CrCo$_{6}$Sn [P4/mmm, tetragonal] by MS1 (remark: doubtful) => volume per atom 12.7 Å³ per atom
W4S2Se5Te [P3m1] by GFN1-xTB (tight binding) => volume per atom 18.3 Å³ per atom
Cs2MgSnTe4 [I-42m] by DFT-PBEsol (remark: without LO-TO splitting) => ω$_{max}$(Γ) 244 cm^-1
epsilon-iron monosilicide, at 12 GPa by PET-OMat-S (machine-learned potential) => min. optical phonon freq. at Γ (imag. as negative) 221.3 cm^-1
IrSn$_{2}$ [Fm$\bar{3}$m, cubic], +0.75% biaxial strain in the (110) plane by hybrid DFT (HSE06) => DOS within ~0.2 eV of E$_{F}$ 0.347 states/eV per atom, average band velocity magnitude at E$_{F}$ 8.880 10⁵ m/s
CuGeF$_{6}$ [R$\bar{3}$, rhombohedral] by DFT-PBEsol => volume per atom 11.9 Å³ per atom
InCrGaF6 [C2] by DFT (r2SCAN) => volume per atom 16.6 Å³ per atom
Sn$_{3}$Hg$_{3}$Se$_{2}$Te$_{4}$ [C2/m, monoclinic], C2/m order with 33% unlike pairs by DFT (r2SCAN) => calculated density 7.926 g cm⁻³, mean NN distance 3.010 angstrom, cell parameter a 22.22 angstrom, cell parameter along the b axis 4.320 angstrom, c 7.502 angstrom, β angle of the conventional unit cell 108.8 degrees
Be2Si2BiAs3 [C2] by mTASK => hole conductivity effective mass (directional harmonic mean) 0.215 m₀, median photon energy of the optical transitions 5.272 eV
Mg$_{4}$STe$_{3}$ [P3m1, trigonal] by WC => hole conductivity effective mass (directional harmonic mean) 0.510 m₀
In$_{3}$PBi$_{2}$ [P4/mmm, tetragonal] by MS-PBEl => DOS within ~0.2 eV of E$_{F}$ 0.505 states/eV per atom
BaSrZr$_{3}$O$_{8}$ [Cm, monoclinic] by DFT-PBEsol => Hill-averaged shear modulus G$_{H}$ 44.01 GPa, polycrystalline Young's modulus (Hill) 116.5 GPa, ν$_{H}$ 0.324, v$_{L}$ (polycrystal) 5.754 km/s, polycrystalline transverse sound velocity 2.938 km/s